Crystal	System	Method	Remark	Result
surface reaction NH<sub>2</sub>(ads) + O(ads) → NH(ads) + OH(ads) on Co(0001)	-	r²SCAN+rVV10//rev-vdW-DF2	not checked against measurements	reaction energy with each species adsorbed separately -0.19 eV
GaF<sub>3</sub>(01-12) (5-fold-coordinated site)	ligand transfer F* + SiCl2(CH3)2 → Cl* + SiFCl(CH3)2, which hands Cl to a top Ga atom (originally bonded to 5 F), 2.01 nm² surface cell	RPBE//r²SCAN+rVV10	not checked against measurements; the ligand ends on another atom	energy of the separated products relative to the separated reactants -0.53 eV; desorption energy of the volatile product -0.61 eV
reaction Ru(Me-amd)(CO)* → Ru(CO)* + Me-amd* on Ru(10-15)	Me-amd: N,N'-dimethylacetamidinate	rev-vdW-DF2	this method puts whole depositions too far uphill	reaction energy with each species adsorbed separately -0.27 eV
bare tetragonal W2N(001), of the β-Mo2N type	reaction aniline → NHPh* + H* (by N-H scission, on the surface's metal atoms), 1.46 nm² supercell	RPBE//r²SCAN+rVV10	not checked against measurements; its electronic state is in doubt; the slab has a lower form	energy of the adsorbed products relative to the separated reactants -1.39 eV
reaction RhCp(CO)2* + H* → Rh(CO)2* + CpH* on Si-terminated MnP-type RhSi(011) (axes b < a < c)	-	rev-vdW-DF2	this method puts whole depositions too far uphill	reaction energy with each species adsorbed separately -1.43 eV
the reaction RuH(PF3)3* → RuH(PF3)2* + PF3* on Ru/Si-terminated CsCl-type RuSi(110)	-	RPBE//rev-vdW-DF2	this method puts whole depositions too far uphill	reaction energy with each species adsorbed separately -0.16 eV
*CH<sub>3</sub>I → *CH<sub>3</sub> + *I over Rh(111)	-	r²SCAN+rVV10//rev-vdW-DF2	not checked against measurements; the slab's lower magnetic state isn't used	reaction energy with each species adsorbed separately -1.64 eV
Cl loss from Ta(CH<sub>3</sub>)Cl* to give Ta(CH<sub>3</sub>)* and Cl* on the N-terminated (10-11) facet of epsilon-TaN	-	optB88-vdW//rev-vdW-DF2	this method puts whole depositions too far uphill	reaction energy with each species adsorbed separately 0.09 eV
Mo(110) with 3.6 Cl per nm² on its terrace	etch step *MoOCl2 + *Cl → MoOCl3(g) (the Mo is an adatom, and takes Cl from the terrace), 1.12 nm² cell	r²SCAN+rVV10	not checked against measurements; the product is barely a minimum	reaction energy with the adsorbed products as the final state 0.72 eV
the reaction SiH3CH3* → CH3* + SiH3* on Cu(111)	-	rev-vdW-DF2	not checked against measurements	reaction energy with each species adsorbed separately 0.44 eV
α-cristobalite SiO<sub>2</sub>(101) slab with 4.9 single Si–OH groups per square nanometer of surface	reaction O-SiH2I* + H → O-SiH2* + HI (ligand's removal by a hydrogen atom; following O-H* + SiH2I2 → O-SiH2I* + HI; the grafted Si is bonded to one O of the surface), 1.63 nm² supercell	r²SCAN+rVV10	not checked against measurements	E<sub>rxn</sub> (non-interacting reactants to non-interacting products) 0.35 eV
HCHO(a) → CH<sub>2</sub>(a) + O(a) on the Al-terminated (110) face of Al<sub>3</sub>Ta	-	optB88-vdW//rev-vdW-DF2	not checked against measurements	reaction energy with each species adsorbed separately -1.56 eV
CH<sub>2</sub>CH* → CH<sub>2</sub>* + CH* on Al-terminated RuAl(100)	-	r²SCAN+rVV10//rev-vdW-DF2	not checked against measurements	reaction energy with each species adsorbed separately 0.82 eV
reaction TiI4* + Al* → TiI3* + AlI* on Al-terminated Al3Ti(110)	-	optB88-vdW//rev-vdW-DF2	this method puts whole depositions too far uphill	reaction energy with each species adsorbed separately -0.23 eV
a-Al<sub>2</sub>O<sub>3</sub> (7.2 OH/nm²)	reaction [C2H3O2]* + Mo(cht)(CO)3 → [C2H3O2]Mo(cht)(CO)2* + CO (Mo(cht)(CO)3 = tricarbonyl(cycloheptatriene)molybdenum) at a full inhibitor layer of acetic acid (bound by AcOH + OH* → C2H3O2* + H2O; 5.4 per nm²), less one molecule per cell,, 1.11 nm² supercell	r²SCAN+rVV10	not checked against measurements; one patch of a glass that a learned potential made; the reference layer relaxed to a lower form; the slab has a lower form	energy of the adsorbed products relative to the separated reactants 0.37 eV; reaction energy to the fully separated products, referenced to the separated reactants 0.67 eV
dissociation of adsorbed SiBr<sub>2</sub>I<sub>2</sub> into SiBrI<sub>2</sub>* and Br* on Si-terminated t-WSi<sub>2</sub>(112) (tetragonal)	-	r²SCAN+rVV10//rev-vdW-DF2	not checked against measurements; an adsorbate has partly split; a pose with a barely broken bond is lower	reaction energy with each species adsorbed separately -1.46 eV